DFT results

r2SCAN gives Ca5RhAg4 (P4/mmm) a real part of the dielectric constant at a wavelength of 633 nm of -9.1 and an Im(ε) at 633 nm of 8.2.

r2SCAN gives CmPd3 (Pm-3m) a real part of the dielectric constant at a wavelength of 633 nm of 9.8 and an Im(ε) at 633 nm of 9.0.

r2SCAN predicts that Ti2Ir3Al (Cmmm) has a real part of the dielectric constant at a wavelength of 633 nm of 14 and an Im(ε) at 633 nm of 17.

r2SCAN gives BaSn2 (Fd-3m) a real part of the dielectric constant at a wavelength of 633 nm of -10 and an Im(ε) at 633 nm of 11.

r2SCAN predicts that CaAgGa2 (Pnma) has a real part of the dielectric constant at a wavelength of 633 nm of 8.2 and an Im(ε) at 633 nm of 25.

r2SCAN gives RhAuSn4 (P4/mmm) a real part of the dielectric constant at a wavelength of 633 nm of -5.9 and an Im(ε) at 633 nm of 30.

r2SCAN gives ThRhH6 (R-3m) a real part of the dielectric constant at a wavelength of 633 nm of 3.3 and an Im(ε) at 633 nm of 3.0.

r2SCAN+rVV10 predicts that EuMn2Sb2 (P-3m1) has a real part of the dielectric constant at a wavelength of 633 nm of 12 and an Im(ε) at 633 nm of 9.3.